Calculated properties

WRu2Zn [Fm-3m], at 10 GPa
functional: PBEsol
wavenumber of the lowest-lying optical phonon at the Brillouin zone centre (negative if imaginary): 152.7 cm^-1

BaSrNb2O6 [Fm-3m, cubic], at 5 gigapascals
functional: PET-OMat-S (machine-learned potential)
wavenumber of the lowest-lying optical phonon at the Brillouin zone centre (negative if imaginary): 51.18 cm^-1

Li2SrSnTe3Se [Cm, monoclinic]
functional: PBEsol
m_h* (harmonic average over directions): 0.482 m_e
G_VRH: 12.33 GPa
Hill-averaged Young's modulus: 32.03 GPa
maximum zone-centre vibrational frequency of the computational cell: 325.8 cm^-1
formation energy referenced to the I-42m phases of Li2SrSnSe4 and Li2SrSnTe4: 7.574 meV per atom
Voigt-Reuss-Hill Poisson ratio ν_VRH: 0.299

Ba8Ni3Pt [R-3m, rhombohedral]
functional: PBEsol
cell volume per atom: 40 Å³ per atom

Ga2Al3P4As [Imm2, orthorhombic], -1.2% equibiaxial strain in (010)
functional: HISS
computed minimum direct band gap: 2.448 eV

Ca5NbO6 [C2/m, monoclinic], under uniaxial strain of +2.4% in the [100] direction
functional: r2SCAN
cell volume per atom: 13 Å³ per atom

Zn4InGaO7 [P63/mmc, hexagonal], under uniaxial strain of +2% in the [1-100] direction
functional: r2SCAN
static dielectric constant ε_0: 10

SrAg2Al [R-3m, rhombohedral]
functional: r2SCAN
remark: doubtful
free-carrier plasma energy in the c direction: 3.046 eV
out-of-plane (c-axis) ρλ product: 34.63 10⁻¹⁶ Ω m²

KHBr2 [R-3m, rhombohedral]
functional: WC
computed minimum direct band gap: 4.707 eV

MgCd5Se2Te4 [P3m1, trigonal]
functional: r2SCAN
computed minimum direct band gap: 0.914 eV

Ca5B3O9F [Cm, monoclinic], at 8 gigapascals
functional: PBEsol
wavenumber of the lowest-lying optical phonon at the Brillouin zone centre (negative if imaginary): -33.40 cm^-1
average ε_∞: 3.062
long-wavelength index of refraction (isotropic average): 1.750

BiSbSTeSe [Cm, monoclinic], +2% biaxial strain in (100), no Poisson relaxation
functional: r2SCAN+D3(BJ)
average nearest-neighbor distance: 2.792 Å
shortest center-to-vertex distance in the Se coordination polyhedron: 2.666 Å
maximum first-shell bond length around selenium: 3.240 Å

LaZnSi3 [I-4m2, tetragonal]
functional: LDA
heat of formation: -0.3 eV per atom

Mg2CdZn2Te5 [I-4m2, tetragonal]
functional: PBE0-1/3+SOC
computed E_gap: 3.2 eV

SnSiC [P-3m1, trigonal]
functional: PET-OMat-S (machine-learned potential)
cell volume per atom: 18 Å³ per atom

BaPtTe [I41md, tetragonal]
functional: HSE06
remark: doubtful: the gap is so narrow that the bands may be crossed or inverted
computed minimum direct band gap: 0.125 eV